Simulation summary

SiO2(101) (α-cristobalite, 4.9 single silanols/nm²), band of the Si-O stretch of OH bonded to Si (mixed with the motion of the slab's own bonds; bend of OH bonded to Si; the higher in wavenumber of 2 such; 8 modes per cell) at the reacting site before the step O-MoOCl3* + H → O-MoOCl2* + HCl (earlier: MoOCl4 binds at O-H and loses Cl as HCl), cell covering 1.6 square nanometres / r2SCAN+rVV10 (remark: such values missed their lab check in r2SCAN+rVV10) / harmonic band position averaged over modes with intensities as weights 949 cm^-1 / harmonic frequency with H replaced by D 930 cm^-1